r2SCAN predicts that Ti7Ga3 intermetallic in No. 12 has an elastic stiffness constant C11 of 194 GPa, an elastic stiffness constant C12 of 90.1 GPa, an elastic stiffness constant C13 of 40.5 GPa, an elastic stiffness constant C22 of 136 GPa, an elastic stiffness constant C23 of 103 GPa and an elastic stiffness constant C33 of 193 GPa.